Task: estimate the transition-state theory on r²SCAN+rVV10 (no better than guessing on published processes) result for the initial uptake of Mo(C6H6)2 after the inhibitor acetic acid (100 Pa; a full layer wherever it stays) on uncovered W(110) vs. NH₂/NH-terminated amorphous Si₃N₄ (4.3 and 4.3 per nm² respectively) (10 Pa precursor partial pressure) (remark: this method missed its lab check on sticking probabilities; first steps on ideal surfaces, not a film's selectivity; one patch of a glass that a learned potential made; the slab has a lower form; this approach missed its lab check on selectivity; uptake on Si3N4 is rough; uptake on W(110) is rough).
Answer: log10 of the uptake selectivity for W(110) over Si₃N₄ (ratio of rates) at 250 °C -10.2 and log10 of the uptake selectivity for W(110) over Si₃N₄ (ratio of rates) at 350 °C -9.2